Simulation summary

According to rSCAN, a nanosheet of Mo1 S1 Se1 (remark: doubtful: it includes the strain energy of another functional's geometry) has an alloy formation energy referenced to the corresponding MoS2 and MoSe2 sheets of -1.796 meV per atom. At the PW91 level, a nanosheet of Mo3 S1 Se5 (remark: doubtful: it includes the strain energy of another functional's geometry) shows an alloy formation energy referenced to the corresponding MoS2 and MoSe2 sheets of -0.655 meV per atom.